Computed values

* intermetallic ZrRh2Cu (space group Fm-3m), spin-orbit: if heavy: DFT-r2SCAN phonon-limited resistivity at 300 K along the most conductive direction (r2SCAN, with any spin-orbit correction) 36.52 μΩ-cm, resistivity along the most resistive direction divided by that along the least resistive (r²SCAN, any spin-orbit correction included) 1.00, Ziman resistivity ρe-ph at T = 77 K 6.97 μΩ-cm, temperature coefficient of the phonon-limited resistivity at 300 K (r2SCAN, with any spin-orbit correction) 0.350 % per K, r2SCAN Drude scattering time τ of electrons at 300 K, including any SOC correction 6.9 fs, r²SCAN intraband plasma frequency with spin-orbit coupling correction, if any 4.42 eV
* intermetallic CaLaZn10 (space group Pmmm): DFT-r2SCAN phonon-limited resistivity at 300 K along the most conductive direction (r2SCAN, with any spin-orbit correction) 13.62 μΩ-cm
* intermetallic Er2CuCd (space group P4/mmm): DFT-r2SCAN phonon-limited resistivity at 300 K along the most conductive direction (r2SCAN, with any spin-orbit correction) 29.35 μΩ-cm
* PdP4 (space group P21/c): DFT-r2SCAN phonon-limited resistivity at 300 K along the most conductive direction (r2SCAN, with any spin-orbit correction) 56.72 μΩ-cm